Simulation summary

With ωB97M-V/SMD//B3LYP-D4, we obtain for the aqueous cleavage of the Si-Si bond of Si(OH)-Si under the dimer of a nine-atom cage cut from Si(100) and capped with H (a cluster model of silicon) by F⁻ (3 added explicit waters, c(etchant) = 1 mol/L, along the associative path) (remark: this method missed its lab check) an electronic energy of the pre-reaction complex with respect to the separated reactants of -51.9 kJ mol⁻¹, an electronic energy of the first transition state (Si-F bond formation) relative to the separated reactants of -38.4 kJ mol⁻¹, an electronic energy of INT1 (adduct) relative to the isolated reactants of -46.4 kJ mol⁻¹, an Eel(TS2, Si–Si breaking) − Eel(separated reactants) of -19.2 kJ mol⁻¹, an Eel(INT2, bond cleaved, new group on the center) − Eel(separated reactants) of -17.9 kJ mol⁻¹ and a TS3 electronic energy (H transfer, vs. free reactants) of -4.2 kJ mol⁻¹. Calculations on the aqueous cleavage of the Ge-O bond of Ge(OH)3-OGe(OH)3 (a cluster model of GeO2) by two HF (3 further explicit waters, etchant at 1 mol/L, its parts already together, associative path) with ωB97M-V/SMD//B3LYP-D4 (remark: this method missed its lab check) yield an electronic energy of the pre-reaction complex with respect to the separated reactants of -62.8 kJ mol⁻¹, an electronic energy of the first saddle point (Ge–F bond making with 2 H transfers) relative to the separated-reactant asymptote of -39.6 kJ mol⁻¹, an electronic energy of INT1 (adduct) relative to the isolated reactants of -64.5 kJ mol⁻¹, an electronic energy change from the isolated reactants to transition state 2 (hydrogen transfer) of -58.0 kJ mol⁻¹, a relative electronic energy of the second intermediate (adduct, separated reactants set to zero) of -62.8 kJ mol⁻¹ and an E_elec(TS3, Ge–O cleavage) − ΣE_elec(isolated reactants) of -52.9 kJ mol⁻¹. Calculations on aqueous-phase acidic hydrolysis of the silicon–nitrogen bond by H₃O⁺ in silicon nitride modeled as the Si(NHSiH₃)₂F-NHSiH₃ cluster (3 added explicit waters, c(etchant) = 1 mol/L, along the associative path) with ωB97M-V/SMD//B3LYP-D4 (remark: this method missed its lab check) yield an electronic energy of the pre-reaction complex with respect to the separated reactants of -31.3 kJ mol⁻¹, an electronic energy of the first transition state (Si-O bond formation) relative to the separated reactants of -18.6 kJ mol⁻¹, an electronic energy of INT1 (adduct) relative to the isolated reactants of -54.0 kJ mol⁻¹, an electronic energy change from the isolated reactants to transition state 2 (hydrogen transfer) of -40.1 kJ mol⁻¹, a relative electronic energy of the second intermediate (adduct, separated reactants set to zero) of -57.6 kJ mol⁻¹ and a TS3 electronic energy (H transfer, vs. free reactants) of -40.5 kJ mol⁻¹. With ωB97M-V/SMD//B3LYP-D4, we obtain for the aqueous cleavage of the In-O bond of In(OH)2(H2O)-OZn(OH)(H2O)2 (a cluster model of an oxide of In, Ga, Zn or Sn, such as IGZO or ITO) by oxalic acid (microsolvated by 3 extra waters, 1 mol/L etchant, metal binds the entering ligand first) (remark: this method missed its lab check; includes the metal's uptake of water; the metal may hold too few waters; forms with a further bridge, which can be much lower, were left out) an electronic energy of the pre-reaction complex with respect to the separated reactants of -155.2 kJ mol⁻¹, an electronic energy of the first transition state (In-O bond formation) relative to the separated reactants of -141.6 kJ mol⁻¹, a relative electronic energy of IM1 with the bond uncleaved and a new non-water group on the metal center (separated reactants as zero) of -169.1 kJ mol⁻¹, an electronic energy change from the separated reactants to the second transition state, in which a new In–O bond is formed of -140.4 kJ mol⁻¹, an electronic energy, with respect to the isolated reactants, of the second intermediate with the bond unbroken and a new group other than H2O bound to the metal centre of -188.3 kJ mol⁻¹ and an E_elec(TS3, In–O cleavage) − ΣE_elec(isolated reactants) of -134.2 kJ mol⁻¹. Calculations on the aqueous cleavage of the Ge-Cl bond of Ge(OH)3-Cl by H2O2 (keeping its O-O bond) (3 further explicit waters, etchant at 1 mol/L, associative path) with ωB97M-V/SMD//B3LYP-D4 (remark: this method missed its lab check) yield an electronic energy of the pre-reaction complex with respect to the separated reactants of -47.6 kJ mol⁻¹, a ΔE_elec of TS1 (Ge–O formation, H transfer) vs. separated reactants of -20.6 kJ mol⁻¹, a relative electronic energy of the adduct intermediate (separated reactants set to zero) of -31.1 kJ mol⁻¹, an electronic energy of TS2 (Ge-Cl bond cleavage) relative to the separated reactants of -17.2 kJ mol⁻¹ and a ΔE_elec of the product complex vs. separated reactants of -29.1 kJ mol⁻¹. Calculations on the aqueous cleavage of the Al-O bond of [AlF2(H2O)3-OH2]⁺ by water (aqua ligand exchange, in pure water, 3 extra water molecules treated explicitly) with ωB97M-V/SMD//B3LYP-D4 (remark: this method missed its lab check) yield an electronic energy of the pre-reaction complex with respect to the separated reactants of -64.4 kJ mol⁻¹, a transition-state electronic energy for Al–O bond cleavage relative to separated reactants of -27.8 kJ mol⁻¹ and a ΔE_elec of the product complex vs. separated reactants of -64.5 kJ mol⁻¹. With ωB97M-V/SMD//B3LYP-D4, we obtain for the aqueous oxidation of the Si-H bond of Si(SiH3)(PH2)(OH)-H (a cluster model of silicon with phosphorus) by peracetic acid (3 extra explicit H2O, [etchant] = 1 M, multistep oxidation pathway) (remark: this method missed its lab check) an electronic energy of the pre-reaction complex with respect to the separated reactants of -37.7 kJ mol⁻¹, an electronic energy of the first saddle point (Si–O bond making with 2 H transfers) relative to the separated-reactant asymptote of 21.1 kJ mol⁻¹, a relative electronic energy of the adduct intermediate (separated reactants set to zero) of 10.2 kJ mol⁻¹, an electronic energy of the second transition state relative to the separated reactants (H-O forms, Si-H breaks, O-O breaks and H transfer) of 60.1 kJ/mol and a ΔE_elec of the product complex vs. separated reactants of -489.5 kJ mol⁻¹. Calculations on the reaction of HF with Si(OSiH₃)₃–OH (model compound for SiO₂) that cleaves the Si–O linkage in aqueous solution (3 added explicit waters, c(etchant) = 1 mol/L, along the associative path) with ωB97M-V/SMD//B3LYP-D4 (remark: this method missed its lab check) yield an electronic energy of the pre-reaction complex with respect to the separated reactants of -33.4 kJ mol⁻¹, an electronic energy of the first saddle point (Si–F bond making with 2 H transfers) relative to the separated-reactant asymptote of -10.0 kJ mol⁻¹, an electronic energy of INT1 (adduct) relative to the isolated reactants of -29.5 kJ mol⁻¹, a second-step (2 H transfers) transition-state electronic energy relative to the reactants at infinite separation of -13.1 kJ mol⁻¹, a relative electronic energy of the second intermediate (adduct, separated reactants set to zero) of -43.3 kJ mol⁻¹ and an E_elec(TS3, Si–O cleavage) − ΣE_elec(isolated reactants) of -28.2 kJ mol⁻¹.